Computed values

With RPBE on r2SCAN geometries, we obtain for calcium replacing scandium (Ca_Sc) in Al-Sc compound Al3Sc [Pm-3m, #221] (remark: not checked against measurements) a Ca impurity formation energy, referenced to bulk Ca and bulk Sc of 1.36 eV.